Calculated properties

θ-aluminum(III) oxide, pair made of a nitrogen-on-oxygen substitution and a nitrogen-on-oxygen substitution, charge +1, spin 1/2, on the O site with 3 Al at a mean 1.79 Å and the O site with 3 Al at a mean 1.79 Å, about C2h symmetry, nucleus: O with 4 Al at 1.76 to 2.00 Å, 2.61 Å from the atom with the most spin, mean of 4 alike; HSE06 (remark: this charge is never the stable one); ¹⁷O Fermi contact term: 2.10 MHz; anisotropic ¹⁷O hyperfine coupling constant b (A∥ = a + 2b): -0.64 MHz; nuclear quadrupole coupling constant of ¹⁷O: 1.23 MHz; η$_Q$: 0.67; spin density integrated over the atom's Voronoi cell: 0.002 electrons; spin-up minus spin-down p occupation in the atom's PAW sphere: 0.002 electrons
hafnium zirconate (HfZrO$_4$) [Pc], pair made of a vacant oxygen site and a gallium-on-hafnium substitution, polar orthorhombic phase, Hf and Zr in alternate (001) planes, charge 0, spin 1/2, on the O site with 2 Hf and 1 Zr at a mean 2.11 Å, about C1 symmetry, nucleus: O with 1 Ga at 2.06 Å, 2 Zr at 2.14 to 2.28 Å and 1 Hf at 2.21 Å, 2.06 Å from the atom with the most spin; PBEsol on HSE06 geometries (remark: this charge is never the stable one); ¹⁷O Fermi contact term: -42.2 MHz; anisotropic ¹⁷O hyperfine coupling constant b (A∥ = a + 2b): -6.31 MHz; nuclear quadrupole coupling constant of ¹⁷O: -1.84 MHz; spin density integrated over the atom's Voronoi cell: 0.049 electrons